Computed values

bare α-Al2O3(0001), surface Al atom (bonded to 3 O, and to F of the adsorbate; 0.2 Å above the adsorbate-free surface's top heavy atom; one of 2 alike) beside intact adsorbed hexafluoroacetylacetone (enol), coverage 0.73 per nm²; HSE06 ΔSCF on r2SCAN+rVV10 geometries (remark: its lab check passed, but had no case like this; at best metastable, as a reacted form is lower; a bond of the surface opens); Al 2p3/2 binding energy shift relative to the substrate peak: 0.40 eV